Computed values

[r2SCAN] SrMn7O12 (Im-3), (211) surface: γ_surf = 1.33 J/m²
[r²SCAN+rVV10] strontium arsenate (R-3m), (01-15) face: γ_surf = 0.91 J/m²